According to r2SCAN ΔSCF, a pair made of a H interstitial and substitutional Nb on the W site in 2H-tungsten disulfide [P63/mmc] (2H polytype, at the measured lattice, charge 0, atom: S with 2 W at 2.41 Å and 1 Nb at 2.43 Å, 2.4 Å from the defect) (remark: such values missed their lab check, which had only other elements) has a core-level S 2p binding-energy shift (relative to the perfect crystal) of -0.28 eV, an initial-state part of the S 2p shift (relative to the perfect crystal) of -0.27 eV and a final-state (screening) part of the S 2p shift (relative to the perfect crystal) of -0.01 eV.